Calculated properties

HSE06 ΔSCF on r²SCAN+rVV10 geometries run on hydroxyl-covered monoclinic HfO2(-111) with OH densities of 2.3 nm⁻² (terminal) and 2.3 nm⁻² (bridging), surface Hf atom (bonded to 7 O and H; 2.0 Å below the adsorbate-free surface's top heavy atom) beside intact adsorbed SiH3(NEt2), coverage 0.76 per nm² (remark: its lab check passed, but had no case like this; its calibration, in a metal, may not carry over; less sure for a transition metal in a compound) finished: Hf 4f7/2 core-level binding energy (CLBE, from the surface's pre-adsorption vacuum level, aligned to one measured peak) = 21.39 eV
ωB97M-V//r²SCAN+rVV10 with a CCSD(T) cluster correction run on α-quartz SiO2(0001) with 9.7 geminal OH groups per nm², etch step (*O)SiF3 + HF(g) + H2O(g) → *OH + H2O(g) + SiF4(g) (HF breaking the last Si-O back bond, with H2O as the proton's relay; once the site has reacted with 1 HF), 1.44 nm² cell (remark: r2SCAN+rVV10 missed its lab check on barriers; a higher saddle may lie on the way) finished: activation barrier relative to the adsorbed state = 1.14 eV, E_TS relative to the separated reactants = 0.15 eV
rev-vdW-DF2 run on outward hopping of atomic H at the Ru(10-11) facet, the most weakly bound atom of an adsorbed layer of 10.6 H atoms/nm² (7 per cell), with the others left on the surface, from its most stable site up to 2.15 Å deep to that on the surface (remark: not checked against measurements; the saddle leads to a state with another adatom moved) finished: overall electronic energy barrier (w/o ZPVE) = 0.23 eV, ZPE(TS) − ZPE(IS) = 0.04 eV, frequency prefactor evaluated at 300 °C = 9.2e+12 s⁻¹
HSE06 on r²SCAN geometries run on pristine Si(100) in the p(2×2) buckled-dimer reconstruction after an uptake of 6.8 HBr nm⁻², recoil ejection of SiHBr2 from the surface, kick along the outward normal to the group SiHBr2 as a whole, which has 1 Si-Si bond to the surface and whose Si lies 1.29 Å below the highest atom, 1.18 nm² cell at 0 K (remark: the same calculation in r2SCAN missed its lab check on differences between elements' cohesive energies) finished: frozen-fragment dissociation energy for loss of neutral SiHBr2 = 2.56 eV
rev-vdW-DF2 run on Cu(110) (clean surface), ordered monolayer of the thiol C8H18S (R-SH → RS* + ½ H2, R = octyl), 3.72 molecules per nm², 1 per cell (remark: this kind of calculation missed its lab check; without the metal adatoms that real thiolates bind; such changes were mostly too negative; a thicker slab binds a little more weakly) finished: work function shift relative to the uncoated surface = -0.67 eV
HSE06 hybrid DFT run on As vacancy near where Al2O3 meets the cation-terminated (001) face of In0.5Ga0.5As, 4.9 Å into the In0.5Ga0.5As from interface 1, the upper cation-terminated (001) face of In0.5Ga0.5As against Al2O3, at a site bonded to 2 Ga + 2 In (remark: one site in one model; one charge is only metastable; includes a wider rearrangement of the stack; this method missed its lab check; includes rebonding) finished: Franck–Condon (vertical) charge transition level, -2 → -1, above the In0.5Ga0.5As valence band edge = 0.71 eV, relaxation energy after the vertical transition from charge -2 to -1 = 0.46 eV, total mass-weighted displacement, -1/-2 = 9.5 amu^½ Å
r²SCAN+rVV10 run on initially bare amorphous Al2O3, after adsorbing 0.9 HBr per nm², 1.11 nm² cell (remark: a rebuilt layer, which a real surface needn't reach; one patch of a glass that a learned potential made) finished: vacuum-level shift ΔE_vac from the unmodified surface, with the slab-interior potential as reference = 0.31 eV
r²SCAN+rVV10 run on isolated slab with 7 metal-atom layers built from bulk ferroelectric Pca21 ZrO2 in the (001) orientation, polar axis c, bare, faces named by its polarization as cut (remark: this method missed its lab check; the film left that phase as it relaxed, and what it became depends on the search) finished: cation interlayer relaxation Δd_1,2 vs. bulk (counted from the P+ surface) = 4.7 %, cation interlayer relaxation Δd_3,4 vs. bulk (counted from the P+ surface) = 3.7 %, cation interlayer relaxation Δd_4,5 vs. bulk (counted from the P+ surface) = 3.7 %